First-principles data

monoclinic HfO2, substitutional nitrogen impurity at the oxygen site (NO), on O bonded to 3 Hf at 2.08 Å on average, magnetization 1 μB per cell at charge 0 and 0 μB per cell at charge -1, not the lowest-energy form at charge -1 by HSE (remark: one charge is never the lowest (negative U); such values missed their lab check) -> relaxation energy (charge 0, from the geometry of charge -1) 1.16 eV, Huang Rhys factor (charge 0, from the geometry of charge -1) 33, effective phonon energy (charge 0, along the 0/-1 configuration coordinate) 30 meV, relaxation energy (charge -1, from the geometry of charge 0) 1.18 eV, Huang Rhys factor (charge -1, from the geometry of charge 0) 32, effective phonon energy (charge -1, along the 0/-1 configuration coordinate) 32 meV
β-Si3N4 [P63/m], Os on Si's site, net spin 0 μB at charge 0 and 1 μB at charge -1 by DD-r2SCAN (remark: such values missed their lab check) -> relaxation energy (charge 0, from the geometry of charge -1) 0.87 eV, Huang Rhys factor (charge 0, from the geometry of charge -1) 20, effective phonon energy (charge 0, along the 0/-1 configuration coordinate) 36 meV, relaxation energy (charge -1, from the geometry of charge 0) 0.84 eV, Huang Rhys factor (charge -1, from the geometry of charge 0) 20, effective phonon energy (charge -1, along the 0/-1 configuration coordinate) 35 meV
α-quartz SiO2, pair made of hydrogen in an interstitial position and a substitutional gallium impurity at the silicon site (H_i–Ga_Si), total magnetization (μB): 1 for q = -1, 0 for q = -2, metastable minimum for q = -1 by r²SCAN (remark: one charge is never the lowest (negative U); the pair isn't bound at some charges; such values missed their lab check) -> relaxation energy (charge -1, from the geometry of charge -2) 2.28 eV, relaxation energy (charge -2, from the geometry of charge -1) 2.45 eV
diamond cubic Si [Fd-3m], Au on Si's site next to C on Si's site, net spin 0 μB at charge +1 and 1 μB at charge 0 by HSE (remark: such values missed their lab check) -> relaxation energy (charge +1, from the geometry of charge 0) 0.10 eV, Huang Rhys factor (charge +1, from the geometry of charge 0) 5.0, effective phonon energy (charge +1, along the +1/0 configuration coordinate) 20 meV, relaxation energy (charge 0, from the geometry of charge +1) 0.11 eV, Huang Rhys factor (charge 0, from the geometry of charge +1) 5.2, effective phonon energy (charge 0, along the +1/0 configuration coordinate) 21 meV
beta-Ga2O3 [C2/m], Tc on Ga's site, on the Ga site with 6 O neighbours at a mean 2.00 Å, net spin 2 μB at charge +2 and 3 μB at charge +1 by DD-r2SCAN (remark: such values missed their lab check) -> relaxation energy (charge +2, from the geometry of charge +1) 0.97 eV, Huang Rhys factor (charge +2, from the geometry of charge +1) 20, effective phonon energy (charge +2, along the +2/+1 configuration coordinate) 41 meV, relaxation energy (charge +1, from the geometry of charge +2) 1.08 eV, Huang Rhys factor (charge +1, from the geometry of charge +2) 22, effective phonon energy (charge +1, along the +2/+1 configuration coordinate) 43 meV
GaN, pair made of a gallium monovacancy and a substitutional boron impurity at the gallium site (VGa–BGa), total magnetic moment 1 μB for q = -2 and 0 μB for q = -3 by r²SCAN (remark: such values missed their lab check) -> relaxation energy (charge -2, from the geometry of charge -3) 0.36 eV, Huang Rhys factor (charge -2, from the geometry of charge -3) 6.9, effective phonon energy (charge -2, along the -2/-3 configuration coordinate) 40 meV, relaxation energy (charge -3, from the geometry of charge -2) 0.62 eV, Huang Rhys factor (charge -3, from the geometry of charge -2) 12, effective phonon energy (charge -3, along the -2/-3 configuration coordinate) 47 meV
4H-SiC [P63mc], P on Si's site next to interstitial H, on the hexagonal site of Si, net spin 1 μB at charge +1 and 0 μB at charge 0, in a metastable form at charge 0 by DD-r2SCAN (remark: one charge is never the lowest (negative U); such values missed their lab check) -> relaxation energy (charge +1, from the geometry of charge 0) 0.58 eV, Huang Rhys factor (charge +1, from the geometry of charge 0) 11, effective phonon energy (charge +1, along the +1/0 configuration coordinate) 48 meV, relaxation energy (charge 0, from the geometry of charge +1) 0.55 eV, Huang Rhys factor (charge 0, from the geometry of charge +1) 8.4, effective phonon energy (charge 0, along the +1/0 configuration coordinate) 60 meV